DFT results

Within transition-state theory on HSE06-D3(BJ)//r2SCAN+rVV10, the reaction Mo(NtBu)2(NMe2)* + H2 → MoH(NtBu)2* + HNMe2 on wurtzite CoO(0001) with 5.7 bridging OH per nm² (a model of cobalt's native oxide), carrying the product of O-H* + Mo(NtBu)2(NMe2)2 → O-Mo(NtBu)2(NMe2)* + HNMe2 (in-plane cell area 1.40 nm², pressure of the gas 10 Pa) (remark: not checked against measurements; the reference surface relaxed to a lower form; with estimated vibrations) is found to have a Arrhenius activation energy of the reaction from the adsorbed state (250 °C) of 1.14 eV, a log10 of the rate constant of the reaction from the adsorbed state in s⁻¹ (250 °C) of -0.8, a log10 of the reverse rate constant in s⁻¹ (250 °C) of -0.5, a Arrhenius activation energy of desorption of the gaseous product (250 °C) of 1.03 eV, a log10 of the rate constant of desorption of the gaseous product in s⁻¹ (250 °C) of 8.1 and a log10 of the reaction probability per collision (250 °C) of -13.2.

Within r2SCAN+rVV10, the reaction [C5H7O2]* + Mo(cht)(CO)3 → [C5H7O2]Mo(cht)(CO)2* + CO (Mo(cht)(CO)3 = tricarbonyl(cycloheptatriene)molybdenum) at a full inhibitor layer of acetylacetone (enol) (bound by Hacac → C5H7O2* + ½ H2; 3.4 per nm²), less one molecule per cell, on clean TiN(100) (1.78 nm² surface unit cell) (remark: not checked against measurements; a spectator ligand has slipped on or left its metal) is found to have a transition-state energy (relative to the separated reactants) of 1.07 eV, an activation barrier (from the adsorbed state) of 1.90 eV, a reaction energy (from the separated reactants to the adsorbed products) of 0.47 eV and a reaction energy (from the separated reactants to the separated products) of 1.31 eV.

Within r2SCAN+rVV10, (1-ethyl-1,4-cyclohexadiene)(ethylbenzene)ruthenium adsorbed on amorphous Al2O3 with 7.2 F per nm² (1.11 nm² cell) (remark: one patch of a glass that a learned potential made; the slab has a lower form) is found to have a change in the cell's dipole moment on adsorption (positive if its positive end points outward) of 1.19 e Å, a zero-point correction to the adsorption energy of 0.04 eV and a harmonic entropy of adsorption (250 °C, 1 bar) of -211 J/(mol K).

The reaction O-H* + HfCl4 → O-HfCl3* + HCl at a full inhibitor layer of bis(dimethylamino)dimethylsilane (bound by SiMe2(NMe2)2 + H* → SiC4H12N* + C2H7N; 1.4 per nm²), less one molecule per cell, on Cu2O(100) with 5.6×10¹⁴ cm⁻² bridging OH (copper native oxide model) (in-plane cell area 1.43 nm², pressure of the gas 10 Pa) was studied in transition-state theory on optB88-vdW//r2SCAN+rVV10 (remark: not checked against measurements; from a constrained structure, not a true saddle; the true top may be higher; with estimated vibrations), where its log10 of the net rate per site in s⁻¹, ignoring competing reactions (150 °C) equals 4.1, its log10 of the net rate per site in s⁻¹, ignoring competing reactions (250 °C) equals 4.1 and its log10 of the net rate per site in s⁻¹, ignoring competing reactions (350 °C) equals 4.1.

The reaction Ru(C5H5)* + H2 → RuH(C5H5)* + H* (with that H on an atom that held the fragment) on O-Ru(C5H5)*-bearing amorphous TiO2 (4.1 OH per nm²) from O-H* + Ru(C5H5)2 → O-Ru(C5H5)* + C5H6 (1.46 nm² surface unit cell) was studied in rev-vdW-DF2//r2SCAN+rVV10 (remark: not checked against measurements; a lower path may exist; one patch of a glass that a learned potential made), where its transition-state energy (relative to the separated reactants) equals 0.69 eV.

H2O adsorbed on a full inhibitor layer of HCOOH (bound by HCOOH + OH* → CHO2* + H2O; 6.7 per nm²) on a-HfO2 (6.7 OH/nm²) (1.19 nm² surface unit cell) was studied in optB88-vdW//r2SCAN+rVV10 (remark: r2SCAN+rVV10 missed its lab check on layers' densities and losses; one patch of a glass that a learned potential made), where its molecular adsorption energy (negative if bound) equals -0.69 eV.

The reaction Ru(PhEt)(Et-chd) → RuC16H22(H)* (in which its Ru-C bond parts, with what it took from the surface in brackets; Ru(PhEt)(Et-chd) = (1-ethyl-1,4-cyclohexadiene)(ethylbenzene)ruthenium) on α-cristobalite SiO2(101) with a surface Si-H density of 4.9 nm⁻² (in-plane cell area 1.63 nm², pressure of the gas 10 Pa) was studied in transition-state theory on optB88-vdW//r2SCAN+rVV10 (remark: r2SCAN+rVV10 missed its lab check on sticking probabilities; a lower path may exist; the product can fall back, so it assumes a further step that takes 1 s; with estimated vibrations), where its log10 of the net rate per site in s⁻¹, ignoring competing reactions (150 °C) equals -9.1, its log10 of the net rate per site in s⁻¹, ignoring competing reactions (250 °C) equals -7.5, its log10 of the net rate per site in s⁻¹, ignoring competing reactions (350 °C) equals -7.7 and its log10 of the net rate per site in s⁻¹, ignoring competing reactions (450 °C) equals -8.5.

The reaction [C4H9S]* + Hf(NMe2)4 → NMe2* + [C4H9S]Hf(NMe2)3 (Hf(NMe2)4 = tetrakis(dimethylamido)hafnium) at a full inhibitor layer of butanethiol (bound by BuSH + OH* → C4H9S* + H2O; 5.8 per nm²), less one molecule per cell, on hydroxylated (0001) surface of hexagonal La2O3 with 10.0 OH groups per nm² (in-plane cell area 1.20 nm², pressure of the gas 10 Pa) was studied in transition-state theory on HSE06-D3(BJ)//r2SCAN+rVV10 (remark: not checked against measurements; from a constrained structure, not a true saddle; other bonds change too; the slab has a lower form; the surface has many forms, and lower ones may exist; with estimated vibrations), where its Arrhenius activation energy of the reaction from the adsorbed state (250 °C) equals 4.18 eV, its log10 of the rate constant of the reaction from the adsorbed state in s⁻¹ (250 °C) equals -33.1 and its log10 of the reaction probability per collision (250 °C) equals -46.1.

Within transition-state theory on rev-vdW-DF2//r2SCAN+rVV10, the reaction [C4H9S]* + MoOF4 → F* + [C4H9S]MoOF3* at a full inhibitor layer of butanethiol (bound by BuSH → C4H9S* + ½ H2; 6.1 per nm²) on bare tungsten(110) (in-plane cell area 1.48 nm², pressure of the gas 10 Pa) (remark: not checked against measurements; from a constrained structure, not a true saddle; the adsorbed precursor is ionized, so this holds only at about one per cell; the separated products may be too high; the top may be a constrained point on the way into the layer; with estimated vibrations) is found to have a log10 of the net rate per site in s⁻¹, ignoring competing reactions (250 °C) of -13.5, a log10 of the net rate per site in s⁻¹, ignoring competing reactions (400 °C) of -10.7 and a log10 of the net rate per site in s⁻¹, ignoring competing reactions (550 °C) of -9.1.

The reaction [C4H9S]* + Ru(acac)3 → acac* + [C4H9S]Ru(acac)2 (Ru(acac)3 = tris(acetylacetonato)ruthenium) at a full inhibitor layer of butanethiol (bound by BuSH → C4H9S* + ½ H2; 5.7 per nm²), less one molecule per cell, on bare ruthenium(0001) (1.57 nm² surface unit cell) was studied in r2SCAN+rVV10 (remark: not checked against measurements; a structure isn't fully relaxed; a surface atom is drawn up, over an unknown barrier; from a constrained structure, not a true saddle), where its transition-state energy (relative to the separated reactants) equals 5.62 eV and its activation barrier (from the adsorbed state) equals 6.53 eV.

The reaction HfCp2Me2 → HfC11H13* + CH3* (HfCp2Me2 = bis(cyclopentadienyl)dimethylhafnium) at a full inhibitor layer of aniline (bound by aniline → C6H6N* + ½ H2; 5.4 per nm²), less one molecule per cell, on bare copper(111) (1.48 nm² surface unit cell) was studied in optB88-vdW//r2SCAN+rVV10 (remark: not checked against measurements; a surface atom is drawn up, over an unknown barrier; from a constrained structure, not a true saddle), where its transition-state energy (relative to the separated reactants) equals 3.64 eV, its activation barrier (from the adsorbed state) equals 4.39 eV and its shift of the transition-state energy by the inhibitor (inhibited less uninhibited surface, each at its best site) equals 3.68 eV.

Within r2SCAN+rVV10, the reaction Ru(EtCp)2 → C14H17Ru* + H* (by C-H scission; Ru(EtCp)2 = bis(ethylcyclopentadienyl)ruthenium) at a full inhibitor layer of trimethoxy(propyl)silane (bound by Si(nPr)(OMe)3 → SiC6H15O3* + ½ H2; 1.4 per nm²) on bare cobalt(0001) (1.47 nm² surface unit cell) (remark: an unconfirmed saddle; the inhibitors move aside, over an unknown barrier) is found to have a Bader charge of the reacting Co atom at the transition state of 0.05 e, a Bader charge of the reacting C atom at the transition state of -0.30 e and a Bader charge of the reacting H atom at the transition state of -0.06 e.

The reaction Si3H8 → SiH(SiH3)2* + H* on Si0.5Ge0.5(100)-(2×1), with one Cl on each dimer atom (1.22 nm² cell, gas at 10 Pa) was studied in transition-state theory on ωB97M-V//r2SCAN+rVV10 (remark: r2SCAN+rVV10 missed its lab check on sticking probabilities; one random arrangement of the alloy; the product can fall back, so it assumes a further step that takes 1 s; with estimated vibrations), where its log10 of the net rate per site in s⁻¹, ignoring competing reactions (150 °C) equals -19.0, its log10 of the net rate per site in s⁻¹, ignoring competing reactions (250 °C) equals -15.6, its log10 of the net rate per site in s⁻¹, ignoring competing reactions (350 °C) equals -14.6 and its log10 of the net rate per site in s⁻¹, ignoring competing reactions (450 °C) equals -14.5.

Within r2SCAN+rVV10, MoCl5 adsorbed on Ge(100)-(2×1), with one H on each dimer atom (1.28 nm² cell) (remark: an electron probably moves on adsorption) is found to have a shortest distance from the molecule's Mo to the surface's H of 1.97 Å and an elongation of the molecule's most stretched Mo-Cl bond on adsorption of 8 %.

The reaction [C8H17O3P]H* + Ru(EtCp)2 → [C8H17O3P]Ru(EtCp)* + EtCpH (Ru(EtCp)2 = bis(ethylcyclopentadienyl)ruthenium) at a full inhibitor layer of octylphosphonic acid (bound by OctPO3H2 + NH2* → PC8H18O3* + NH3; 4.3 per nm²) on amorphous Si3N4 with 4.3 NH2 and 4.3 NH per 100 Å² of surface (1.16 nm² surface unit cell) was studied in HSE06-D3(BJ)//r2SCAN+rVV10 (remark: not checked against measurements; from a constrained structure, not a true saddle; its edge-sharing tetrahedra may be unusually reactive; one patch of a glass that a learned potential made; the slab has a lower form), where its transition-state energy (relative to the separated reactants) equals 7.54 eV and its activation barrier (from the adsorbed state) equals 8.14 eV.

MoCl5 adsorbed on a full inhibitor layer of 3-hexyne (bound by hexyne → C6H9* + H*; 2.6 per nm²) on bare C54-TiSi2(001) (1.57 nm² cell, gas at 10 Pa) was studied in transition-state theory on r2SCAN+rVV10 (remark: not checked against measurements; the adsorbed precursor has a lower state, perhaps behind a barrier; the slab has a lower form; with estimated vibrations), where its log10 of the equilibrium fractional coverage by the intact molecule, ignoring reactions (400 °C) equals 0.0.